{"formula": "Pt5 Sb1 Sc1", "sg": "P4/mmm", "case": "uniaxial strain ε = +1.2% along [100]", "xc": "HISS+SOC", "calculated bandgap [eV]": 0.00}
{"formula": "Al1 C1 O1 Y1", "sg": "R-3m", "case": "uniaxial strain ε = -2.4% along [11-20]", "xc": "MS0", "calculated bandgap [eV]": 0.75}